Calculated properties

With LDA, we obtain for UCo2Ge2 (space group I4/mmm) (+2.4% biaxial strain in the (001) plane) a density of states within about 0.2 eV of the Fermi level of 1.791 states/eV per atom, a spin polarisation near the Fermi level of 55.21 %, a largest spin moment on one atom of 1.062 μB, an energy relative to the unstrained cell of 8.465 meV/atom and a mean in-plane stress, positive in tension of 4.499 GPa.
Calculations on FeIr3Ga2 (space group P4/mmm) (-1% biaxial strain in the (110) plane) with PBEsol yield a net magnetic moment of 0.66 μB per atom.
Calculations on ScBiGa₂O₆ (space group P-3) with PBEsol yield a formation energy of -2.19 eV per atom.
With PBEsol, we obtain for CoPtAl₂ (space group P2₁) (under uniaxial strain of -0.75% in the [100] direction) a longest distance from Co to its first shell of neighbours of 2.930 Å and a mean transverse strain of 0.228 %.
With PBEsol, we obtain for Ag2ZnSnSeTe3 (space group Cm) (on the lattice of Ag2ZnSnSTe3) a density of states within about 0.2 eV of the Fermi level of 0.093 states/eV per atom.
Calculations on RhTeBr (space group C2/m) with LDA yield a hole mass (harmonic mean over directions) of 0.885 m_e.
Calculations on Y₂Ag (space group P-62m) (at p = 4 GPa) with r²SCAN yield a change in volume of -6.045 %.
Calculations on TiSiO4 (space group F-43m) with PBEsol (remark: doubtful) yield a hole mass (harmonic mean over directions) of 1.658 m_e.